1. B₄PAsSb₂ in R3m, no. 160, uniaxially strained by -0.5% along [112̄0]: PBEsol strain-induced change in total energy 0.300 meV per atom, uniaxial tensile stress (negative in compression) -1.276 GPa
2. CdMn₂Si in P4/mmm, no. 123: PET-OMat-S (machine-learned potential) C44 65.39 GPa, Poisson's ratio νH in the Hill approximation 0.386, speed of sound (longitudinal, polycrystalline) 4.534 km s⁻¹, transverse acoustic velocity vT in polycrystalline form 1.955 km s⁻¹, Debye temperature derived from elastic moduli 272.6 K
3. ordered Cd₀.₅Mg₀.₅S₀.₅Se₀.₅ in Cm, no. 8: r2SCAN heat of formation -1.18 eV/atom
4. InAuNi in Imma, no. 74: r2SCAN lowest optical phonon frequency at Γ (imaginary shown as negative) 21.65 cm^-1